Calculated properties

1. α-cristobalite SiO2(101) with 4.9 F per nm², ligand transfer F* + SiHCl(CH3)2 → H* + SiFCl(CH3)2, which hands H to a top Si atom (originally bonded to 3 O and 1 F), 1.63 nm² cell: transition-state theory on r2SCAN+rVV10 (remark: this method missed its lab check on barriers) log10 of the reaction rate per free site (s⁻¹) from the gas at 1 Torr and 150 °C -16.9, log10 of the reaction rate per free site (s⁻¹) from the gas at 1 Torr and 250 °C -13.6, log10 of the reaction rate per free site (s⁻¹) from the gas at 1 Torr and 350 °C -11.3, log10 of the first-order rate constant in s⁻¹ for reaction of the adsorbed reactant at 150 °C -9.4, log10 of the first-order rate constant in s⁻¹ for reaction of the adsorbed reactant at 250 °C -5.5, log10 of the first-order rate constant in s⁻¹ for reaction of the adsorbed reactant at 350 °C -2.8